At the DFT (PBE) level, hexagonal Pb₂Mo [P6₂22] shows a wavenumber of the lowest-lying optical phonon at the Brillouin zone centre (negative if imaginary) of 43.79 cm⁻¹. According to SevenNet-l3i5 (machine-learned potential), LuYAl2O6 [R32] has a wavenumber of the lowest-lying optical phonon at the Brillouin zone centre (negative if imaginary) of -87.05 cm⁻¹. According to DFT (PBE), tetragonal BaFCl [P4/nmm] (on the lattice of BaFBr) has a wavenumber of the lowest-lying optical phonon at the Brillouin zone centre (negative if imaginary) of 67.49 cm⁻¹, an average high-frequency dielectric constant of 2.801, a polarization-averaged long-wavelength refractive index of 1.673 and a double refraction (n_e − n_o) of -0.018. When unstrained BaFCl (tetragonal, P4/nmm) is measured, the refractive index is 1.64 (single value). According to DFT (PBE), zincite (ZnO) has a wavenumber of the lowest-lying optical phonon at the Brillouin zone centre (negative if imaginary) of 88.36 cm⁻¹. At the MACE-MPA-0+D3(BJ) (machine-learned potential) level, trigonal ordered In₀.₇₅Ga₀.₂₅Se [P3m1] shows a wavenumber of the lowest-lying optical phonon at the Brillouin zone centre (negative if imaginary) of 17.43 cm⁻¹. At the DFT (PBEsol) level, rhombohedral ordered AlP₀.₅As₀.₅ [R3m] shows a wavenumber of the lowest-lying optical phonon at the Brillouin zone centre (negative if imaginary) of 85.27 cm⁻¹. According to DFT-LDA, tetragonal CsO₂ (-1% biaxial strain in the (001) plane) has a wavenumber of the lowest-lying optical phonon at the Brillouin zone centre (negative if imaginary) of 165.7 cm⁻¹. At the PBE+D3(BJ) level, ZnPb3O4 [P4mm] (+1% uniaxial strain along [100], other dimensions held) shows a wavenumber of the lowest-lying optical phonon at the Brillouin zone centre (negative if imaginary) of 27.64 cm⁻¹, an average high-frequency dielectric constant of 6.290 and a polarization-averaged long-wavelength refractive index of 2.508.